Simulation summary

* clean Cu(110) surface after uptake of 11.2 N atoms/nm², reaction 1/2 N2(g) → N(surface), 0.72 nm² supercell: RPBE//r2SCAN+rVV10 (remark: r2SCAN+rVV10 missed its lab check; a rebuilt layer, which a real surface needn't reach) mean reaction energy (from zero up to this coverage) 1.27 eV, mean reaction energy (from 8.4 per nm² up to this coverage) 1.83 eV
* gas-phase reaction e + HSCH₂CH₂SH → CH₂CH₂SH⁺ + SH⁻ + e (ion-pair formation, rearranged cation), parent molecule: 1,2-ethanedithiol: B2GP-PLYP-D3(BJ)//ωB97X-D3(BJ) (remark: not checked against measurements) thermochemical threshold energy at 0 K 7.55 eV
* CH₃(ads) on Ti₅Si₃(0001), mixed Si–Ti termination, supercell area of 1.44 nm²: optB88-vdW//rev-vdW-DF2 (remark: not checked against measurements; the surface itself rearranges; its magnetic state may differ from rev-vdW-DF2's) mean adsorption energy per adsorbate (negative if bound) (11.8 per nm²) -1.48 eV
* single gas-phase pair of neutral Ar and Sc atoms, lowest-energy state found, zero impact parameter, as a function of c.m. collision energy: scalar-relativistic CCSD(T) (remark: not checked against measurements) distance of closest approach (at 1 eV) 2.299 Å, distance of closest approach (at 3 eV) 1.961 Å, distance of closest approach (at 10 eV) 1.628 Å, distance of closest approach (at 30 eV) 1.313 Å, distance of closest approach (at 100 eV) 0.968 Å, distance of closest approach (at 300 eV) 0.721 Å
* wurtzite GaN with Ti on 12.5% of the cation sites and compensating vacancies on 4.17% of the cation sites, stress-free, one quasi-random Ga40Ti6N48 cell: PBEsol (remark: not checked against measurements) longitudinal sound speed along c at open circuit 7.40 km/s
* TaSi2 in P6222, 0.2 at.% excess Ta: PBEsol + dilute-defect thermodynamics (remark: the same calculation in r2SCAN missed its lab check on diffusion in compounds) effective activation energy at 300 °C of diffusion by the Si vacancy, formation plus migration (along c) 1.99 eV, effective activation energy at 300 °C of diffusion by the Ta antisite-vacancy pair, formation plus migration (along c) 1.65 eV, effective activation energy at 300 °C of diffusion by the Si interstitial, formation plus migration (along c) 5.67 eV
* alpha-quartz SiO2 in P3221, N on O's site, net spin 2 μB at charge +1 and 1 μB at charge 0: r2SCAN (remark: this method missed its lab check) transition level above valence band (+1/0) 0.53 eV, transition level below conduction band (+1/0) 6.08 eV
* amorphous HfO₂ surface with an OH density of 6.7 nm⁻², reaction O-H* + HfI4 → O-HfI3* + HI at a full inhibitor layer of ethanol (bound by EtOH + OH* → C2H5O* + H2O; 5.9 per nm²), less one molecule per cell,, surface cell area 1.19 nm²: r2SCAN+rVV10 (remark: an unconfirmed saddle; one patch of a glass that a learned potential made) reacting H-I distance at the transition state 1.68 Å, reacting Hf-O distance at the transition state 1.89 Å, reacting O-H distance at the transition state 1.65 Å, reacting Hf-I distance at the transition state 4.26 Å
* atomic hydrogen adsorbed on the clean (110) facet of Mo, coverage of 0.89 nm⁻²: rev-vdW-DF2 (remark: the same calculation in r2SCAN+rVV10 missed its lab check) adsorption energy (negative if bound) -3.14 eV, adsorption energy (against half a free H2 molecule) -0.71 eV
* a free-standing (100) film of 2 cation layers cut from monoclinic (P21/c) Hf0.5Zr0.5O2, Hf and Zr in alternate planes, bare: r2SCAN+rVV10 (remark: not checked against measurements; the k-mesh can miss a band edge) electron affinity (from the bulk band edge, mean of both faces) 3.30 eV
* H at an interstitial site in amorphous Ga-Zn oxide (Ga:Zn = 2:1 at. ratio): r2SCAN (remark: a learned potential made the glass; not checked against measurements; in r2SCAN it would probably ionise first at some sites) standard deviation over sites of the lowest single-hop barrier (charge -1, H moves among the metals) 0.30 eV
* In-Ga-Zn oxide (amorphous, 3:1:1 metal atomic ratio), In atom (bonded to 6 O; to 5 O without the defect; 2.98 Å from the defect) at interstitial H (charge -1; as a hydroxyl; nearest metals Zn at 2.5 Å, Ga at 2.5 Å, Zn at 2.5 Å, In at 2.6 Å and In at 2.8 Å): r2SCAN (remark: such values missed their lab check, which had only other elements; a learned potential made the glass; it may ionize in a larger cell; metals trap two of the electrons, and in HSE06 such forms are almost never as stable as charge +1; includes a lasting rearrangement of the glass) quadrupole coupling C_Q of ¹¹⁵In -251 MHz, field-gradient asymmetry η 0.83
* free-standing wurtzite (P6_3mc) ZnO(101̄0) slab with 6 cation layers, 2×1 slab, coverage of 2 H₂O per 34 Å² on each face: r2SCAN+rVV10 (remark: not checked against measurements) effective coordination number in cation layer 1 (counted from the surface, mean of both faces) 4.0, effective coordination number in cation layer 2 (counted from the surface, mean of both faces) 4.0, effective coordination number in cation layer 3 (counted from the surface, mean of both faces) 4.0
* the gas-phase reaction Si2H6 → SiH4 + SiH2: r2SCAN+rVV10//PBE0-D3(BJ) (remark: the same calculation in ωB97M-V missed its lab check) reaction enthalpy at 298 K 248.4 kJ/mol
* CHCH₂CCCH/Rh(211) adsorption system: rev-vdW-DF2 shortest bond from adsorbate C to surface Rh 2.00 Å, longest C-H bond length within the adsorbate 1.11 Å, longest C-C bond length within the adsorbate 1.52 Å
* Cl on O's site in amorphous InGaZnO4, at an O site originally bonded to Zn at 1.97 Å, Ga at 2.01 Å, In at 2.11 Å, In at 2.54 Å: HISS (remark: a learned potential made the glass; not checked against measurements; one site in one model) reaction energy of filling the O vacancy (negative if favourable) (from ½Cl2, charge 0 when empty and +1 when filled, Fermi level at the conduction band minimum) -1.90 eV, reaction energy of filling the O vacancy (negative if favourable) (from ½Cl2, charge +2 when empty and +1 when filled, Fermi level at the conduction band minimum) -2.93 eV
* Ru(CH₂CHCHCH₂)(ads) → Ru(ads) + CH₂CHCHCH₂(ads) on Ru(0001): rev-vdW-DF2 (remark: this method missed its lab check) activation barrier from the adsorbed reactant 0.42 eV
* 4H-carborundum, Al_Si–Hᵢ complex, 4H polytype, charge -1, spin 1/2, on the quasi-cubic site of Si, about Cs symmetry, nucleus: Si with 4 C at 1.85 to 1.90 Å, 3.89 Å from the atom with the most spin, mean of 2 alike: HSE06 (remark: this charge is never the stable one; the isotropic part lacks core polarization) principal ²⁹Si hyperfine value (smallest in size) -36.1 MHz, principal ²⁹Si hyperfine value (middle in size) -36.3 MHz, principal ²⁹Si hyperfine value (largest in size) -49.6 MHz
* rutile TiO₂–HfO₂ with (110) superlattice ordering, period of 1 + 1 cation planes, relaxed to zero stress, space group Pm, axes a ≤ b referred to the ideal rutile cell: LDA (remark: the same calculation in PBEsol on the r2SCAN+rVV10 structure missed its lab check) optical permittivity along a 5.49, optical permittivity along b 5.49, optical permittivity along c 6.38
* β-trisilicon tetranitride, Ti_Si–Hᵢ complex, charge -1, Cs symmetry, local vibrational mode: the highest of 8, mainly a stretch of Ti-H: r2SCAN harmonic wavenumber 1725 cm-1, harmonic wavenumber (D in place of the defect's H) 1259 cm-1
* elementary step MoO₂(NH)Cl* → MoO₂Cl* + NH* on the Mo/N termination of β-Mo₂N(001): harmonic transition-state theory on rev-vdW-DF2 (remark: this method missed its lab check on barriers; the program warned about an electronic state) log10 of the forward rate constant in s⁻¹ (200 °C) 2.0, log10 of the forward rate constant in s⁻¹ (300 °C) 4.0, log10 of the forward rate constant in s⁻¹ (400 °C) 5.4
* gas-phase dissociative electron attachment e⁻ + Mo(EtCp)H2 → Mo(EtCp)H + H⁻: r2SCAN-D4//ωB97X-D3(BJ) (remark: not checked against measurements; a ground state's spin is unsure) thermochemical threshold energy at 0 K 2.17 eV
* the gas-phase protolysis Pt(CH3)2(cod) + HI → Pt(CH3)(cod)I + CH4, cod: 1,5-cyclooctadiene: transition-state theory with Eckart tunneling on PW6B95-D3(BJ)//ωB97X-D3(BJ) (remark: the same calculation in ωB97M-V missed its lab check on rates) log10 of the rate constant in cm³ molecule⁻¹ s⁻¹ (100 °C, high-pressure limit) -16.7, log10 of the rate constant in cm³ molecule⁻¹ s⁻¹ (200 °C, high-pressure limit) -16.2, log10 of the rate constant in cm³ molecule⁻¹ s⁻¹ (300 °C, high-pressure limit) -15.8, log10 of the rate constant in cm³ molecule⁻¹ s⁻¹ (400 °C, high-pressure limit) -15.5
* an extra Co atom in amorphous SiO2, charge +1, mean over cells: HSE06 on r2SCAN geometries (remark: the same calculation in r2SCAN missed its lab check; a learned potential made the glass) barrier to migrate 10 Å from its lowest site 0.59 eV
* gaseous Fe(dmamp)2, dmamp: 1-dimethylamino-2-methyl-2-propoxo: r2SCAN-D4//PBE0-D3(BJ) (remark: a ground state's spin is unsure) energy of the triplet relative to the quintet 5.2 kJ/mol, energy of the broken-symmetry singlet relative to the quintet 41.1 kJ/mol
* Rh(CH3C(O)CHC(CH2)O)(acac) adsorbed on Si-terminated MnP-type RhSi(011) (axes b < a < c), acac: acetylacetonate: rev-vdW-DF2 longest C-O bond length within the adsorbate 1.34 Å
* cubic TaN(100) + 10.4 Cl/nm² (adsorbed on the bare surface), removal of one surface atom as TaCl5(g), 0.77 nm² supercell: rev-vdW-DF2//r2SCAN+rVV10 (remark: not checked against measurements; a rebuilt layer, which a real surface needn't reach; an upper bound; r2SCAN+rVV10's magnetism here may be an artefact; the slab may be too thin; the starting surface has a lower form) removal energy (at the easiest site found, with any ligands taken from the surface) 3.29 eV
* 2H-molybdenum(IV) sulfide, Mn_Mo defect: DD-RSH-CAM distance from the Mn atom to its nearest neighbour, S (charge -2) 2.46 Å, displacement of the Mn atom from the lattice site (charge -2) 0.02 Å
* Si–O bond cleavage in the silicon oxynitride cluster model Si(OSiH₃)₂(NH₂)-OSiH₃ by HF in aqueous solution, 3 additional explicit water molecules, 1 M etchant, associative mechanism: ωB97M-V/SMD//B3LYP-D4 (remark: this method missed its lab check; the vibrations don't confirm a saddle) Gibbs energy of the fourth transition state relative to the separated reactants (Si-O breaks, 25 °C) 7.8 kJ/mol
* a-In-Ga-O (cation ratio In:Ga = 1:1), H atom (neighbours In at 1.87 Å (which has 5 O), In at 2.33 Å (6 O); nearest O at 2.65 and 2.71 Å) at interstitial H (charge -1; as H on metal; nearest metals In at 1.9 Å, In at 2.3 Å, In at 2.7 Å, In at 3.2 Å and Ga at 3.4 Å): r2SCAN (remark: such values missed their lab check, which had only other elements; a learned potential made the glass; usually not the lowest form at this charge) quadrupole coupling C_Q of ²H 0.041 MHz, field-gradient asymmetry η 0.29
* a free-standing (100) film of 5 cation layers cut from rutile (P42/mnm) TiO2, bare: r2SCAN+rVV10 (remark: not checked against measurements) mean bond length in cation layer 1 (counted from the surface, mean of both faces) 1.885 Å, mean bond length in cation layer 2 (counted from the surface, mean of both faces) 1.942 Å, mean bond length in cation layer 3 (counted from the surface, mean of both faces) 1.956 Å
* In-Ga-Zn oxide (amorphous, 2:1:1 metal atomic ratio), O atom (bonded to 4 In; 2.78 Å from the defect) at an O vacancy holding two H (charge 0; as two H on metals; the missing O was bonded to 1 In, 1 Ga and 1 Zn; nearest metals Zn at 1.5 Å, Ga at 2.0 Å, In at 2.2 Å, Ga at 2.8 Å and Zn at 3.7 Å): HSE06 on r2SCAN geometries (remark: such values missed their lab check; a learned potential made the glass) quadrupole coupling C_Q of ¹⁷O 1.33 MHz